| compound | space group | case | functional | remark | result |
|---|---|---|---|---|---|
| polar orthorhombic (Pca21) ZrO2 with Mo on 12.5% of the cation sites and compensating vacancies on 6.25% of the cation sites | - | stress-free, one quasi-random Zr26Mo4O64 cell, uniform polarization reversal with oxygen crossing the cation planes, through Pbcm | r2SCAN+rVV10 | - | volume per cation site (at the transition state) 32.97 Å³; theoretical band gap (at the transition state) 1.93 eV |
| P63mc 4H-SiC with 2.78% Bi occupancy of the Si sublattice (1.3×10²¹ cm⁻³) | - | periodic array of neutral dopants, site beside 4 C (quasi-cubic), at the undoped r2SCAN lattice, site symmetry 3m | r2SCAN | not checked against measurements; another form is close in energy, and other methods may prefer it | mean nearest-neighbor distance of Bi 2.171 Å; shortest nearest-neighbor distance of Bi 2.164 Å; longest nearest-neighbor distance of Bi 2.191 Å; displacement of Bi from the lattice site 0.03 Å; mean nearest-neighbor distance of the replaced atom in the undoped host 1.885 Å; mean linear lattice strain if the cell were freed 0.658 % |
| TiSi2 | Fddd | stoichiometric crystal, with a the shortest axis and c the longest | PBEsol + transition-state theory with r2SCAN vibrations | the same calculation in r2SCAN missed its lab check on diffusion in compounds; leaves out a mechanism that could be faster; a lower path may exist | Arrhenius activation energy at 300 °C of the net-transport (not tracer) diffusivity of Ti (along c) 5.09 eV; log10 of the net-transport (not tracer) diffusivity of Ti in cm²/s at 100 °C (along c) -67.4; log10 of the net-transport (not tracer) diffusivity of Ti in cm²/s at 300 °C (along c) -43.4; log10 of the net-transport (not tracer) diffusivity of Ti in cm²/s at 400 °C (along c) -36.8 |
| In-Ga-Zn oxide (amorphous, 1:3:2 metal atomic ratio) | - | O atom (bonded to 1 In and 2 Ga; 3.11 Å from the defect) at an O vacancy (charge 0; the missing O was bonded to 2 In and 1 Ga; nearest metals Ga at 1.6 Å, In at 1.7 Å, In at 2.2 Å, Zn at 2.7 Å and Ga at 2.7 Å) | HSE06 on r2SCAN geometries | such values missed their lab check; a learned potential made the glass | quadrupole coupling C_Q of ¹⁷O 6.27 MHz |
| Br⁻ formation from gaseous BClBr by electron-induced ion-pair dissociation, leaving BCl⁺ | - | - | PBE0-D3(BJ)//ωB97X-D3(BJ) | not checked against measurements | thermochemical threshold energy at 0 K 9.46 eV |
| wz-AlN:Ga,Gd with 16.7% Ga and 16.7% Gd as percentages of all cation sites | - | stress-free, one quasi-random Al32Ga8Gd8N48 cell, single domain | HSE06 | the same calculation in r2SCAN+rVV10 missed its lab check | piezoelectric constant d33 7.5 pm/V; piezoelectric constant d31 -3.3 pm/V; piezoelectric constant d15 -4.3 pm/V; piezoelectric constant d33,f of a clamped film (along c) 5.03 pm/V |
| In2RhBa | Cmcm | r2SCAN structure, axes a < c < b | r2SCAN+SOC | - | ballistic conductance per area (across the (001) plane) 0.350 ×10¹⁵ S/m²; ballistic conductance per area (across the (100) plane) 0.422 ×10¹⁵ S/m²; ballistic conductance per area (across the (010) plane) 0.246 ×10¹⁵ S/m²; ballistic conductance per area (across the (110) plane) 0.408 ×10¹⁵ S/m²; ballistic conductance per area (across the (101) plane) 0.401 ×10¹⁵ S/m²; ballistic conductance per area (across the (011) plane) 0.343 ×10¹⁵ S/m² |
| gas-phase dissociative electron attachment e⁻ + Zr(NEt2)4 → Zr(NEt2)3 + NEt2⁻ | - | - | B2GP-PLYP-D3(BJ)//ωB97X-D3(BJ) | not checked against measurements | thermochemical threshold energy at 0 K 3.25 eV |